Simulation summary

Cu diffusion along the Σ11 (113)[1-10] symmetric tilt grain boundary in fcc Al by PBEsol (remark: the same calculation in r2SCAN missed its lab check) -> activation energy for migration of the Cu–vacancy pair on Al sites along [1-10] 0.36 eV, activation energy for migration of the Cu–vacancy pair on Al sites along [33-2] 0.61 eV, migration energy of the Cu interstitial or interstitialcy along [1-10] 1.15 eV, migration energy of the Cu interstitial or interstitialcy along [33-2] 1.33 eV